| Formula | Symmetry | System | Functional | Remark | Result |
|---|---|---|---|---|---|
| Hf2TeSeH2Br2 | Pm, monoclinic | - | r2SCAN+D3(BJ) | doubtful | average electron effective mass 0.58 m₀ |
| SrSiS3 | Pm-3m, cubic | - | TM | - | density of states N(E) averaged over approximately E_F ± 0.2 eV 0.381 states/eV per atom |
| CaCdCu4O6 | Pmm2 | +1% biaxial strain in the (001) plane, other dimensions held | DFT (r2SCAN) | - | R at 589 nm 19.39 %; RI at 589 nm 1.934; k at 589 nm 0.994; RI at 193 nm 1.800; k at 193 nm 0.937 |
| Co6AgCu | C2/m, monoclinic | - | hybrid DFT (HSE06) | doubtful: the cell isn't fully relaxed | magnetization M 1.5 μB per atom |
| ZrSnS2Se2 | Cm | -3% biaxial strain in the (010) plane | DFT (r2SCAN) | - | strain energy per atom 12.73 meV/atom; avg. in-plane stress (+ = tension) -2.646 GPa |
| Sn5GeSi4 | Cm | - | DFT (r2SCAN) | - | unit-cell parameter a 14.09 Å; length of lattice vector b 4.256 Å; c lattice constant 10.45 Å; ρ 4.734 g/cc; average distance from each atom to its closest neighbor 2.554 Å; cell angle beta (conventional cell) 119.4 deg |
| ordered PbZr0.5Ti0.5O3 | P4/mmm, tetragonal | - | QSGW | - | theoretical E_gap 3.3 eV |
| MnFe8Pd3 | Pmmm | - | hybrid DFT (HSE06) | - | E_form -0.2 eV per atom |